{"compound": "manganese germanide (Mn2Ge)", "space_group": "P6_3/mmc", "system": "biaxial ε_∥ = -1%, (0001) plane", "method": "HSE", "remark": "doubtful", "E(ε) − E(0) [meV per atom]": 1.832, "direction-averaged in-plane stress σ_ip (positive for tension) [GPa]": -1.600}
{"compound": "wolframite indium niobate", "system": "under +1.5% shear between [100] and [010]", "method": "PET-MAD-S 1.6 (machine-learned potential)", "E(ε) − E(0) [meV per atom]": 0.404, "shearing stress (τ) [GPa]": 0.760}
{"compound": "magnesium metasilicate ilmenite", "system": "uniaxial [0001] strain of +4.5%", "method": "SOGGA", "E(ε) − E(0) [meV per atom]": 16.85, "σ_uniaxial (tensile > 0) [GPa]": 13.71}
{"compound": "Mg2Cd2Hg2TeS5", "space_group": "C2", "system": "uniaxial [010] strain of +1.5%", "method": "MACE-MPA-0 (machine-learned potential)", "E(ε) − E(0) [meV per atom]": 0.380, "σ_uniaxial (tensile > 0) [GPa]": 0.302}
{"compound": "Cs2K2Mg4SbAs3", "space_group": "I4mm", "system": "biaxial ε_∥ = -0.75%, (001) plane", "method": "PBEsol+D3(BJ)", "E(ε) − E(0) [meV per atom]": 0.609, "direction-averaged in-plane stress σ_ip (positive for tension) [GPa]": -0.467}
{"compound": "beta-HgS", "space_group": "F-43m", "system": "-1% uniaxial strain along [001]", "method": "optPBE-vdW", "E(ε) − E(0) [meV per atom]": 0.152, "σ_uniaxial (tensile > 0) [GPa]": -0.165}
{"compound": "Li2PbGeS4", "space_group": "I-42m", "system": "uniaxial [001] strain of -2.4%", "method": "GGA-PBEsol", "E(ε) − E(0) [meV per atom]": 1.458, "σ_uniaxial (tensile > 0) [GPa]": -1.003}
{"compound": "Rh-Cd-Hg compound Rh2CdHg3", "space_group": "Cmmm", "system": "+3% [010] uniaxial strain, lateral dimensions fixed", "method": "PET-OMat-S (machine-learned potential)", "E(ε) − E(0) [meV per atom]": 6.066, "σ_uniaxial (tensile > 0) [GPa]": 3.305}
{"compound": "CaBi2O6", "space_group": "P-31m", "system": "-1% biaxial strain in the (0001) plane", "method": "BLYP+D3(BJ)", "E(ε) − E(0) [meV per atom]": 1.815, "direction-averaged in-plane stress σ_ip (positive for tension) [GPa]": -1.941}
{"compound": "Ru-Ga compound RuGa2", "space_group": "Fddd", "system": "biaxial ε_∥ = +2.25%, (001) plane", "method": "GGA-PBEsol", "E(ε) − E(0) [meV per atom]": 11.58, "direction-averaged in-plane stress σ_ip (positive for tension) [GPa]": 6.082}
{"compound": "AgNCO", "space_group": "P21/m", "system": "+2% biaxial strain in the (001) plane, other dimensions held", "method": "DFT-LDA", "E(ε) − E(0) [meV per atom]": 1.609, "direction-averaged in-plane stress σ_ip (positive for tension) [GPa]": 0.900}
{"compound": "magnesium boron nitride", "space_group": "P4/mmm", "system": "uniaxial [110] strain of -2.4%", "method": "PET-OMat-S (machine-learned potential)", "E(ε) − E(0) [meV per atom]": 2.646, "σ_uniaxial (tensile > 0) [GPa]": -3.332}
{"compound": "CsPSSe2", "space_group": "Immm", "system": "+0.8% uniaxial strain along [100]", "method": "PET-OMAD-S (machine-learned potential)", "E(ε) − E(0) [meV per atom]": 0.184, "σ_uniaxial (tensile > 0) [GPa]": 0.218}
{"compound": "Ga4AlP4As", "space_group": "Imm2", "system": "biaxial ε_∥ = -1.6%, (010) plane", "method": "BEEF-vdW", "E(ε) − E(0) [meV per atom]": 5.949, "direction-averaged in-plane stress σ_ip (positive for tension) [GPa]": -2.753}
{"compound": "rock-salt YN", "space_group": "Fm-3m", "system": "+3.6% shear strain between [001] and [110]", "method": "r2SCAN+rVV10", "E(ε) − E(0) [meV per atom]": 7.748, "shearing stress (τ) [GPa]": 4.733}
{"compound": "nickel tin fluoride (NiSnF6)", "space_group": "R-3", "system": "uniaxial [0001] strain of -2%", "method": "MACE-MPA-0 (machine-learned potential)", "E(ε) − E(0) [meV per atom]": 1.190, "σ_uniaxial (tensile > 0) [GPa]": -1.281}
{"compound": "Si2SnGe", "space_group": "Cc", "system": "uniaxial [001] strain of +2%", "method": "LAK", "E(ε) − E(0) [meV per atom]": 4.036, "σ_uniaxial (tensile > 0) [GPa]": 2.600}
{"compound": "GeC", "space_group": "R-3m", "system": "-1.5% biaxial strain in the (0001) plane", "method": "GFN1-xTB (tight binding)", "E(ε) − E(0) [meV per atom]": 6.387, "direction-averaged in-plane stress σ_ip (positive for tension) [GPa]": -5.447}
{"compound": "Ti2Ge5C7", "space_group": "R3m", "system": "biaxial ε_∥ = -2.4%, (0001) plane", "method": "GGA-PBEsol", "E(ε) − E(0) [meV per atom]": 19.14, "direction-averaged in-plane stress σ_ip (positive for tension) [GPa]": -10.89}
{"compound": "Li3H3I2ClBr3", "space_group": "Cm", "system": "biaxial ε_∥ = +0.5%, (001) plane", "method": "GGA-PBEsol", "E(ε) − E(0) [meV per atom]": 0.095, "direction-averaged in-plane stress σ_ip (positive for tension) [GPa]": 0.118}
{"compound": "aluminum arsenide", "space_group": "P4_2/mnm", "system": "uniaxial [110] strain of -3.6%", "method": "GFN1-xTB (tight binding)", "E(ε) − E(0) [meV per atom]": 4.602, "σ_uniaxial (tensile > 0) [GPa]": -1.661}
{"compound": "Ti-Pt-Ni-Zn compound TiPtNiZn", "space_group": "I-4m2", "system": "uniaxial [100] strain of -0.75%", "method": "SevenNet-0 (machine-learned potential)", "E(ε) − E(0) [meV per atom]": 0.139, "σ_uniaxial (tensile > 0) [GPa]": -0.432}
{"compound": "AgSn2", "space_group": "Fm-3m", "system": "+1.6% biaxial strain in the (111) plane", "method": "r²SCAN", "remark": "doubtful", "E(ε) − E(0) [meV per atom]": -0.480}
{"compound": "lithium peroxide", "space_group": "P-62m", "system": "+3% [1-100] uniaxial strain, lateral dimensions fixed", "method": "r²SCAN", "E(ε) − E(0) [meV per atom]": 3.430, "σ_uniaxial (tensile > 0) [GPa]": 5.299}